Simulation summary

ωB97M-V//ωB97X-D3(BJ) gives gaseous RuMeCl2⁻ (anion of: dichloro(methyl)ruthenium) a spin degeneracy of the electronic ground state of 3.